Task: estimate the rev-vdW-DF2 result for Co(CH2CHCH2)(CO)3* ⟶ Co(CH2CHCH2)(CO)2* + CO* on Co/Si-terminated CoSi(100) with a N(CH3)2 areal density of 2.6 per nm² (periodic surface cell of 1.56 square nanometres).
Answer: TS Co···C distance (bond cleavage) 2.04 angstrom, modulus of the imaginary harmonic frequency of the transition structure on a rigid slab 148 1/cm, net Bader charge on the adsorbate in the activated complex -0.87 e and ZPE(TS) − ZPE(reactant state) -0.03 eV